With PET-MAD-S 1.6 (machine-learned potential), we obtain for CoNi5S8 [No. 216] (uniaxial strain ε = +0.8% along [110]) a strain energy of 0.443 meV atom⁻¹ and a σ_uniaxial (tensile > 0) of 1.186 GPa.
With PET-OMAD-S (machine-learned potential), we obtain for pyrite-type GeN2 (biaxially strained by -0.5% in the (001) plane) a strain energy of 0.781 meV atom⁻¹ and an average in-plane stress (σxx + σyy)/2 (tensile > 0) of -2.891 GPa.